| Formula | Space group | Theory | Calculated band gap [eV] |
|---|---|---|---|
| LiNa<sub>3</sub>Te<sub>2</sub> | P-4m2, no. 115 | HSE | 3.07 |
| HfZr4Cu | P4/mmm | WC | 0.00 |